Calculated properties

| Formula | Symmetry | Theory | Splitting of the top two valence bands [eV] |
|---|---|---|---|
| orthorhombic KP4N7 | Pnma | r²SCAN | 0.00 |
| monoclinic Sc4Y3LaO12 | Pm | r²SCAN | 0.00 |
| Sr3SiAs4 | Pnma | r2SCAN+rVV10 | 0.00 |
| monoclinic ZrAg2Tl2S4 | C2/m | r²SCAN | 0.10 |